Simulation summary

1. Fe<sub>2</sub>Co<sub>2</sub>Si (space group R-3m, no. 166): RPA@PBEsol (remark: doubtful: it includes the strain energy of another functional's geometry) formation energy -0.2 eV per atom
2. GaNCl (space group C2/m): rVV10 formation energy -0.6 eV per atom
3. CaMgPH (space group R-3m): DFT-HSE06 (remark: doubtful: it includes the strain energy of another functional's geometry) formation energy -0.9 eV per atom
4. LiS (space group P6<sub>3</sub>/mmc, no. 194): DFT-PBEsol formation energy -1.0 eV per atom
5. MnZnCu<sub>2</sub>Te<sub>4</sub> (space group P-42m, no. 111): DFT-r2SCAN (remark: not the ground state) formation energy -0.3 eV per atom
6. AcMnTeO<sub>6</sub> (space group P-31c, no. 163): DFT-r2SCAN formation energy -2.3 eV per atom
7. BeHgSnSe<sub>4</sub> (space group I-4, no. 82): DFT-PBEsol formation energy -0.4 eV per atom
8. AlB2-type ScB<sub>2</sub>: RPA@r²SCAN formation energy -0.9 eV per atom [experiment: formation enthalpy -307 kJ/mol (AlB2 type, solution calorimetry)]
9. Fe<sub>5</sub>PtPdNi (space group Amm2, no. 38): DFT-PBEsol formation energy 0.0 eV per atom
10. TaRh<sub>5</sub> (space group Cmmm, no. 65): MACE-MPA-0 (machine-learned potential) formation energy -0.4 eV per atom
11. InYTe<sub>2</sub> (space group P4/mmm, no. 123): DFT-r2SCAN formation energy -0.9 eV per atom
12. Ba<sub>4</sub>Zn<sub>6</sub>AlTlSn<sub>8</sub> (space group I-42m, no. 121): SOGGA (remark: doubtful: it includes the strain energy of another functional's geometry) formation energy -0.4 eV per atom
13. Mo<sub>6</sub>SnPb (space group Pm-3, no. 200): MACE-MPA-0 (machine-learned potential) formation energy 0.2 eV per atom
14. PtCoNi<sub>2</sub>Al<sub>4</sub> (space group Amm2, no. 38): DFT-PBEsol formation energy -0.7 eV per atom
15. Y<sub>2</sub>TaNbSi<sub>2</sub> (space group P-4m2, no. 115): rev-vdW-DF2 formation energy -0.6 eV per atom
16. Mn<sub>2</sub>FePt<sub>9</sub> (space group P-3m1, no. 164): PET-OMat-S (machine-learned potential) formation energy -0.3 eV per atom